First-principles data

Crystal  Case  Method  Remark  Result
free-standing wurtzite (P6_3mc) ZnO(0001) slab with 10 cation layers  2×2 cell, with 1 × (O²⁻ added on the positive face and O²⁻ taken off on the negative face) per 36 Å² cell  r²SCAN+rVV10  not checked against measurements; the relaxation didn't fully converge  mean metal–ligand bond distance ⟨d⟩ in metal layer 7 numbered from the positive polar face 1.971 Å; mean metal–ligand bond distance ⟨d⟩ in metal layer 8 numbered from the positive polar face 1.971 Å; mean metal–ligand bond distance ⟨d⟩ in metal layer 9 numbered from the positive polar face 1.969 Å; mean metal–ligand bond distance ⟨d⟩ in metal layer 10 numbered from the positive polar face 1.899 Å
a free-standing (112) film of 8 cation layers cut from tetragonal (P42/nmc) Hf0.5Zr0.5O2  indexed on a 3.6 × 3.6 × 5.2 Å cell, Hf and Zr in alternate planes, with 3 HCl taken up on each face per 37 Å² cell  r²SCAN+rVV10  not checked against measurements; it may have no barrier to the lower form; sensitive to the arrangement of H; only metastable  mean nearest-neighbor cation–anion distance in cation layer 7 from the face with higher E_vac 2.144 Å; mean nearest-neighbor cation–anion distance in cation layer 8 from the face with higher E_vac 2.212 Å